DFT results

GAM run on SnIn6Ag (space group P4/mmm) finished: formation enthalpy = 0.0 eV/atom
PET-OMAD-S (machine-learned potential) run on MgMoN2 (space group P63mc) finished: formation enthalpy = -0.7 eV/atom
PET-OMat-S (machine-learned potential) run on Al2TeSe2 (space group P1) finished: formation enthalpy = -0.7 eV/atom
SevenNet-0 (machine-learned potential) run on ordered Hf1.5Ti0.5O (space group C2/m) finished: formation enthalpy = -1.7 eV/atom
SG4 run on sodium tetrafluoroaurate(III) (space group P4/mmm) finished: formation enthalpy = -1.4 eV/atom
BEEF-vdW run on Ag5Co2Ru3 (space group R-3m) (remark: doubtful: it includes the strain energy of another functional's geometry) finished: formation enthalpy = 0.8 eV/atom
r²SCAN run on PbSnBe2PAs3 (space group P1) finished: formation enthalpy = -0.2 eV/atom
DFT-LDA run on ordered Sb2Se0.5Te2.5 (space group Imm2) (remark: doubtful: it includes the strain energy of another functional's geometry) finished: formation enthalpy = 0.0 eV/atom